Simulation summary

Crystal	Symmetry	Case	Functional	Remark	Result
bixbyite-type In2O3(111) with 5.1 HBr per nm² adsorbed on the clean surface	-	1.78 nm² slab cell	r2SCAN+rVV10	a rebuilt layer, which a real surface needn't reach	mean Bader charge before the modification (lifted surface O bonded to 1 H of the added atoms) -1.26 e; mean Bader charge after the modification (lifted surface O bonded to 1 H of the added atoms) -1.23 e; mean length of the intact back bonds to In before the modification (lifted surface O bonded to 1 H of the added atoms) 2.146 Å; mean length of the intact back bonds to In after the modification (lifted surface O bonded to 1 H of the added atoms) 2.162 Å
C-type Y2O3	-	aluminum–oxygen defect pair (Al_Y–O_i), charge +1, spin 1/2, on the Y site with 6 O at a mean 2.28 Å, about C1 symmetry, nucleus: O with 1 Al at 1.94 Å and 3 Y at 2.33 to 2.51 Å, 3.04 Å from the atom with the most spin	PBEsol on HSE06 geometries	this charge is never the stable one	isotropic ¹⁷O hyperfine coupling a -1.73 MHz; axial ¹⁷O hyperfine coupling b (A∥ = a + 2b) -4.63 MHz; quadrupole coupling eQVzz/h of ¹⁷O -1.89 MHz; net spin on the atom (in its Voronoi cell) 0.028 electrons
rearranged form of amorphous Al2O3 with F	-	one impact of a neutral 25 eV H atom, incident along the normal, aimed at a point 0.1 Å from the highest Al atom, on a line that passes 0.84 Å from F 1.3 Å above the top and 0.10 Å from Al at the top, slab at 0 K, depths below the host's highest atom, negative above it	r2SCAN molecular dynamics	one trajectory, not a mean; a learned potential made the glass	distance from the projectile to its nearest atom (at 5.6 fs) 0.74 Å; distance from the projectile to its nearest atom (at 6.6 fs) 1.07 Å; distance from the projectile to its nearest atom (at 8.6 fs) 2.19 Å; distance from the projectile to its nearest atom (at 10.5 fs) 2.32 Å; distance from the projectile to its nearest atom (at 11.5 fs) 2.39 Å; distance from the projectile to its nearest atom (at 13.4 fs) 2.97 Å
interstitial hydrogen in amorphous indium gallium tin oxide (In:Ga:Sn = 4:1:1)	-	155-atom cell, configuration 6	DD-PBE0	a learned potential made the glass; not checked against measurements	transition level below conduction band (+1/-1, between each charge's most stable site, counting only the hydride at -1) -1.10 eV; transition level below conduction band (+1/-1, between each charge's most stable site) -0.49 eV
Co(0001) clean surface	-	reaction CoCp2 → Co(C5H5)* + C5H5* (dissociative adsorption), in-plane supercell area 0.84 nm²	r2SCAN+rVV10	this method missed its lab check on barriers; a barrierless path may exist; a higher saddle may lie on the way; the saddle covers only part of the step	activation barrier (from the adsorbed state) 0.29 eV; transition-state energy (relative to the separated reactants) -0.94 eV; reverse barrier 2.01 eV; overall barrier (largest rise from any state to a later one) 0.29 eV
the reaction SiH4* → SiH3* + H* on Si-terminated tetragonal WSi2(112) precovered with 7.2 Si per nm²	-	1.24 nm² cell	optB88-vdW//rev-vdW-DF2	not checked against measurements; the surface itself rearranges; an adsorbed state may be short-lived	reaction energy (each species adsorbed separately) -0.73 eV
hexafluoroacetylacetone (enol) adsorbed on fluorinated monoclinic ZrO2(-111), with 18.0 F per nm²	-	adsorbed as the whole molecule, 0.75 per square nanometre	ωB97M-V//r2SCAN+rVV10	not checked against measurements; the surface is metastable, as it has a lower form; a bond of the surface opens	adsorption energy (negative if bound) -1.07 eV
wurtzite AlN	-	magnesium–magnesium defect pair (MgAl–MgAl), charge +1, spin 3/2, about C1 symmetry, nucleus: N with 2 Al at 1.87 to 1.88 Å and 2 Mg at 2.05 to 2.09 Å, with the most spin	hybrid DFT (HSE06)	-	isotropic ¹⁴N hyperfine coupling a 4.60 MHz; axial ¹⁴N hyperfine coupling b (A∥ = a + 2b) 10.2 MHz; quadrupole coupling eQVzz/h of ¹⁴N 5.32 MHz; field-gradient asymmetry η 0.17; net spin on the atom (in its Voronoi cell) 0.680 electrons; net s spin on the atom (in its PAW sphere) 0.014 electrons
gaseous BeCl2	-	name: beryllium dichloride	binary-encounter-Bethe (BEB) theory on G0W0 levels//ωB97X-D3(BJ)	not checked against measurements	total electron-impact ionization cross section at 200 eV 6.00 Å²; total electron-impact ionization cross section at 500 eV 3.41 Å²; total electron-impact ionization cross section at 1000 eV 2.04 Å²
In-Zn-O in the amorphous phase (In:Zn at. ratio 1:2)	-	O atom (neighbours Zn at 1.95 Å (which has 4 O), Zn at 1.98 Å (4 O), In at 2.09 Å (5 O), In at 2.21 Å (5 O)), quenched, defect-free, sample ID 3, 1 eV broadening applied, energy calibrant: measured ZnO peak	r2SCAN with half a core hole	not checked against measurements; a learned potential made the glass	peak cross-section of the O K-edge absorption (1st of 3 peaks) 0.75 Mb; peak cross-section of the O K-edge absorption (2nd of 3 peaks) 1.03 Mb; peak cross-section of the O K-edge absorption (3rd of 3 peaks) 0.48 Mb
In-Ga-O in the amorphous phase (In:Ga at. ratio 2:1)	-	In atom (bonded to 5 O and 1 H; to 6 O without the defect; 2.05 Å from the defect) at interstitial H (charge -1; as H on metal; nearest metals In at 1.8 Å, In at 2.0 Å, In at 2.1 Å, Ga at 3.2 Å and In at 3.5 Å)	HSE06 on r2SCAN geometries	such values missed their lab check, which had only other elements; a learned potential made the glass; usually not the lowest form at this charge	quadrupole coupling C_Q of ¹¹⁵In 333 MHz
an O vacancy near the interface of Si4O5N2 on Si(001)	-	1.9 Å into the amorphous Si4O5N2 from interface 1, total charge 0, reaction: Si-Si + HF → Si-F + H-Si	r2SCAN+rVV10	one path at one site in one model; not checked against measurements	forward barrier 0.61 eV; reverse barrier 2.20 eV; reaction energy (final less initial state) -1.58 eV
hexagonal La2O3	P-3m1	Fe on La's site, charge +1, spin 3, about Cs symmetry	PBEsol on HSE06 geometries	not a gapped ground state in this method	net spin on all the Fe atoms 3.91 electrons; net spin on all the La atoms 0.07 electrons; net spin on all the O atoms 2.02 electrons
In-Ga-O in the amorphous phase (In:Ga at. ratio 1:5)	-	In atom (neighbours O at 2.07, 2.09, 2.10, 2.11 and 2.33 Å; nearest metal Ga at 2.99 Å; 2.66 Å from the defect) at interstitial H (charge +1; as a hydroxyl; nearest metals Ga at 2.3 Å, In at 2.4 Å, Ga at 2.5 Å, In at 2.7 Å and Ga at 2.8 Å)	HSE06 ΔSCF on r2SCAN geometries	not checked against measurements; a learned potential made the glass; without the cell's charged background, about 0.2 eV higher per unit of positive charge	core-level In 3d binding-energy shift (relative to its element's mean in the defect-free film) -0.12 eV
zinc blende SiGe	-	tin–vacancy defect pair (SnGe–VSi), an ordered alloy, charge 0, spin 1, about C3v symmetry, nucleus: Ge with 3 Si at 2.40 to 2.45 Å, with the most spin, mean of 3 alike	DD-PBE0 on HSE06 geometries	the ground state is unsure; probably depends on the cell's size	net spin on the atom (in its Voronoi cell) 0.219 electrons
In-Zn-O in the amorphous phase (In:Zn at. ratio 1:5)	-	Zn atom (bonded to 4 O; 3.24 Å from the defect) at an O vacancy holding one H (charge -1; as H on metal; the missing O was bonded to 1 In and 3 Zn; nearest metals Zn at 1.7 Å, Zn at 1.9 Å, In at 2.1 Å, Zn at 2.6 Å and Zn at 2.9 Å)	HSE06 on r2SCAN geometries	such values missed their lab check; a learned potential made the glass; it may ionize in a larger cell; metals trap two of the electrons, and in HSE06 such forms are almost never as stable as charge +1; the sign means little, as η is near 1	quadrupole coupling C_Q of ⁶⁷Zn -19.9 MHz
hydroxylated monoclinic HfO2(001), with 7.6 bridging OH per nm², then modified (added HF: 0.9 per nm²)	-	recoil ejection of HfF from the surface, one trajectory at 0 K in a 1.06 nm² cell, HfF recoiling as a unit along the outward normal with 18.02 eV, with 6 Hf-O bonds to the surface and Hf 1.90 Å under the highest atom, departing fragment: kicked atoms with clinging ligands, less any broken away	r2SCAN molecular dynamics	may be off, as the trajectory didn't conserve energy well	rise of the departing fragment (at 13.3 fs) 0.55 Å; rise of the departing fragment (at 25.3 fs) 1.01 Å; rise of the departing fragment (at 40.3 fs) 1.54 Å; rise of the departing fragment (at 55.3 fs) 2.01 Å; rise of the departing fragment (at 73.3 fs) 2.52 Å; rise of the departing fragment (at 93.53 fs) 3.02 Å
NiAl	Pm-3m	molybdenum atoms randomly occupying nickel lattice sites, c = 2.8/100 per lattice site, or 6% relative to Ni sites only	LDA on PBEsol geometries	-	density of states at the Fermi level 0.42 states/(eV atom)
Zn adatom on Ag(100)	-	-	r2SCAN+rVV10	-	distance to the nearest Ag atom (at the easiest hop's saddle) 2.57 Å; height above the clean surface's outermost atom (at the easiest hop's saddle) 2.13 Å; Bader charge (at the easiest hop's saddle) 0.13 e; magnitude of its Hirshfeld spin moment (at the easiest hop's saddle) 0.00 μB
Ga-Zn-O in the amorphous phase (Ga:Zn at. ratio 5:1)	-	102 O atoms, defect-free, melt-quenched sample 3	DFT (r2SCAN)	not checked against measurements; a learned potential made the glass	mean initial-state O 1s binding-energy shift (of the 3 bonded to 2 Ga, relative to the mean of all) -0.47 eV; mean initial-state O 1s binding-energy shift (of the 32 bonded to 2 Ga and 1 Zn, relative to the mean of all) -0.11 eV; mean initial-state O 1s binding-energy shift (of the 5 bonded to 2 Ga and 2 Zn, relative to the mean of all) -0.09 eV; mean initial-state O 1s binding-energy shift (of the 50 bonded to 3 Ga, relative to the mean of all) 0.11 eV; mean initial-state O 1s binding-energy shift (of the 8 bonded to 3 Ga and 1 Zn, relative to the mean of all) 0.19 eV
PtAl2	Fm-3m	C1 (fluorite) structure, equal triaxial tension	DFT (r2SCAN)	-	strain energy (at 0.8% mean linear strain) 4.3 meV/atom; strain energy (at 2% mean linear strain) 25.7 meV/atom; strain energy (at 4% mean linear strain) 95.9 meV/atom; strain energy (at 6% mean linear strain) 201.8 meV/atom; strain energy (at 8% mean linear strain) 335.7 meV/atom; strain energy (at 10% mean linear strain) 491.0 meV/atom
In-Zn-O in the amorphous phase (In:Zn at. ratio 1:1)	-	O atom (bonded to 1 In and 2 Zn; 3.49 Å from the defect) at interstitial H (charge -1; as H on metal; nearest metals Zn at 1.7 Å, In at 1.9 Å, Zn at 2.9 Å, Zn at 3.3 Å and Zn at 3.4 Å)	HSE06 on r2SCAN geometries	such values missed their lab check; a learned potential made the glass; usually not the lowest form at this charge; includes a lasting rearrangement of the glass	quadrupole coupling C_Q of ¹⁷O 5.31 MHz
transition state of N penetration into the stepped Ru(10-15) surface	-	end states: most stable surface site and most stable subsurface site down to 2.15 Å, moving atom: the most weakly adsorbed of 10 N per cell (9.9 nm⁻²), others remain adsorbed	rev-vdW-DF2	rough, as the saddle is mainly a motion of other atoms; the saddle leads to a state with another adatom moved	vibrational frequency of N in the fixed host (lower of two modes across the path) 532 cm⁻¹; vibrational frequency of N in the fixed host (higher of two modes across the path) 662 cm⁻¹
P21/c monoclinic phase of HfO2 with Tb dopants at 12.5% of cation sites and charge-neutralizing O vacancies at 3.12% of sites	-	zero pressure, one Hf28Tb4O62 SQS	DFT (PBEsol)	not checked against measurements	energy relative to the polar Pca21 phase -31.6 meV per formula unit